Simulation summary

trigonal AgNi2Mg6 (P-3m1, #164) was studied in HSE12s, where its calculated band gap equals 0.00 eV.
Within HSE, monoclinic Hg3AsCl3 (Pm, #6) is found to have a volume of 31.5 Å³/atom.
Within r²SCAN, orthorhombic AlLaMgO4 (Aem2, #39) is found to have a calculated smallest direct gap of 3.226 eV.
cubic Ti7Te (Fm-3m, #225) (keeping the Zr7Te lattice) was studied in r²SCAN (remark: doubtful), where its mean distance to the nearest neighbour equals 3.173 Å and its mean distance from the Ti site to its 12 nearest neighbours equals 3.173 Å.